GdMgAlO₄ (Pnma) by r2SCAN -> ρ 6.24 g cm⁻³, formation energy ΔEcp relative to the most competing phases 115 meV per atom, cohesive energy Ec 6.25 eV per atom
Ta2WN3 (P-62m) by r2SCAN -> ρ 14.52 g cm⁻³, formation energy ΔEcp relative to the most competing phases 77 meV per atom, cohesive energy Ec 7.35 eV per atom, DOS at EF 0.46 per eV per atom
ZnAl₂GeAs₄ (I4̄) by r2SCAN+rVV10 -> ρ 4.54 g cm⁻³, formation energy ΔEcp relative to the most competing phases 16 meV per atom, cohesive energy Ec 3.58 eV per atom
NaHf5Ti2Si7Te7 (Cc) by r2SCAN -> ρ 6.50 g cm⁻³, formation energy ΔEcp relative to the most competing phases 42 meV per atom, cohesive energy Ec 4.90 eV per atom, DOS at EF 0.28 per eV per atom
LaYbAsTe (P4/mmm) by r2SCAN+rVV10 -> ρ 7.15 g cm⁻³, formation energy ΔEcp relative to the most competing phases 53 meV per atom, cohesive energy Ec 4.80 eV per atom, DOS at EF 0.71 per eV per atom
Ba3La4Ge13 (Cmcm) by r2SCAN -> ρ 6.07 g cm⁻³, formation energy ΔEcp relative to the most competing phases 60 meV per atom, cohesive energy Ec 4.29 eV per atom, DOS at EF 0.40 per eV per atom
Sc17TaMo2TcO36 (P1) by r2SCAN -> ρ 4.67 g cm⁻³, formation energy ΔEcp relative to the most competing phases 19 meV per atom, cohesive energy Ec 6.89 eV per atom
Sc₄Hf₇N₁₂ (C2/m) by r2SCAN -> ρ 9.69 g cm⁻³, formation energy ΔEcp relative to the most competing phases 25 meV per atom, cohesive energy Ec 7.15 eV per atom, DOS at EF 0.18 per eV per atom
Sr2MgSb2 (P42/mcm) by r2SCAN+rVV10 -> ρ 4.43 g cm⁻³, formation energy ΔEcp relative to the most competing phases 68 meV per atom, cohesive energy Ec 3.31 eV per atom
PdPbBi (F4̄3m) by r2SCAN -> ρ 11.13 g cm⁻³, formation energy ΔEcp relative to the most competing phases 26 meV per atom, cohesive energy Ec 3.26 eV per atom, DOS at EF 0.70 per eV per atom
GaNb₃O₉ (Pmc2₁) by r2SCAN -> ρ 5.21 g cm⁻³, formation energy ΔEcp relative to the most competing phases 90 meV per atom, cohesive energy Ec 6.32 eV per atom
MnCo₃Ga₄ (Im3̄m) by OFR2 -> ρ 9.09 g cm⁻³, DOS at EF 0.72 per eV per atom